Simulation summary

oxygen vacancy with incorporated fluorine near the interface between amorphous HfO₂ and the amorphous In₃GaZn₂O₈ beneath it, 0.8 Å into the a-HfO₂ from interface 1 by HISS (remark: one site in one model; shallow levels aren't counted) -> stable charge state q for any EF in the a-In₃GaZn₂O₈ gap 1 e